Computed values

Task: estimate the PBEsol on HSE06 geometries result for a Si dangling bond (backed by three O) (charge +1; 3.2 Å into the amorphous SiO2 from the interface; nearest its centre are Si at 0.0 Å, O at 1.6 Å and O at 1.6 Å) in a stack of Si(110)–SiO2 interface model 2 (remark: atoms' shifts narrowly missed their lab check; one small model of the interface).
Answer: defect-induced initial-state Si 2p CLS of a single atom at 0.0 Å from the centre of the defect 2.29 eV, change in O 1s binding energy on introducing the defect (initial-state model, single atom, lower in value of 2 kinds of site 1.6 Å from the defect centre) 1.04 eV, mean defect-induced chemical shift of the oxygen 1s binding energy (initial state, 2 atoms, higher-valued of 2 environments at 1.6 Å from the defect centre) 1.17 eV, defect-induced initial-state O 1s CLS of a single atom at 1.8 Å from the centre of the defect 2.82 eV, defect-induced initial-state Si 2p CLS of a single atom at 3.0 Å from the centre of the defect 1.22 eV and defect-induced initial-state O 1s CLS of a single atom at 3.0 Å from the centre of the defect 0.96 eV

Task: estimate the PBEsol on HSE06 geometries result for a Si dangling bond (backed by two Si and one O) (charge 0; spin moment 1 μB; 0.6 Å into the Si from the Si/SiO2 interface at the channel's upper face; nearest its centre are Si at 0.0 Å, O at 1.6 Å and Si at 2.3 Å) in a stack of Al-doped HfO2/SiO2 gate stack on Si(001) (remark: atoms' shifts narrowly missed their lab check; one small model of the interface).
Answer: defect-induced initial-state Si 2p CLS of a single atom at 3.9 Å from the centre of the defect 0.00 eV, defect-induced initial-state O 1s CLS of a single atom at 3.9 Å from the centre of the defect 0.00 eV, defect-induced initial-state O 1s CLS of a single atom at 4.1 Å from the centre of the defect 0.00 eV, defect-induced initial-state O 1s binding-energy shift averaged over 3 atoms 4.2 Å from the defect center 0.01 eV and defect-induced initial-state Si 2p CLS of a single atom at 4.2 Å from the centre of the defect 0.02 eV